Computed values

Formula  Symmetry  System  Functional  Lowest optical phonon at the zone centre (negative if imaginary) [cm⁻¹]
Ta2AlCo5  C222, No. 21  +2.4% uniaxial strain along [100], other dimensions held  EAM (force field)  57.74
ordered CdS0.25Se0.75  Pmmm, No. 47  on the lattice of Sn4SSe3  SevenNet-0 (machine-learned potential)  -108.8
CsBeP  P-6m2, No. 187  -  PBEsol  93.08
V7Ru  Im-3m, No. 229  -  MACE-MPA-0 (machine-learned potential)  166.8